DFT results

Calculations on Sc3Sb2Se (No. 71) with r²SCAN with the coupling to phonons yield a r2SCAN Sommerfeld coefficient of 6.20 mJ/(mol K²).
With r²SCAN with the coupling to phonons, we obtain for YCuIn2 (No. 139) a r2SCAN Sommerfeld coefficient of 3.27 mJ/(mol K²).
Calculations on Heusler ScCu2Ga (Fm-3m) with r²SCAN with the coupling to phonons yield a r2SCAN Sommerfeld coefficient of 4.24 mJ/(mol K²).
With r²SCAN with the coupling to phonons, we obtain for BaTh3As4 (No. 194) a r2SCAN Sommerfeld coefficient of 9.74 mJ/(mol K²).
Calculations on Ti6ON (P-31c) with r²SCAN with the coupling to phonons yield a r2SCAN Sommerfeld coefficient of 11.27 mJ/(mol K²).
Calculations on Ho5S4 (No. 166) with r²SCAN with the coupling to phonons yield a r2SCAN Sommerfeld coefficient of 17.85 mJ/(mol K²).
Calculations on HfTaAlC (No. 186) with r²SCAN with the coupling to phonons yield a r2SCAN Sommerfeld coefficient of 3.56 mJ/(mol K²).
Calculations on Pa5Hf (No. 12) with r²SCAN with the coupling to phonons yield a r2SCAN Sommerfeld coefficient of 39.83 mJ/(mol K²).
With r²SCAN with the coupling to phonons, we obtain for NaCl-type ZrAs a r2SCAN Sommerfeld coefficient of 4.57 mJ/(mol K²).
Calculations on Th5Rh2 (No. 15) with r²SCAN with the coupling to phonons yield a r2SCAN Sommerfeld coefficient of 35.13 mJ/(mol K²).
Calculations on SrCa3Cu (No. 11) with r²SCAN with the coupling to phonons yield a r2SCAN Sommerfeld coefficient of 12.55 mJ/(mol K²).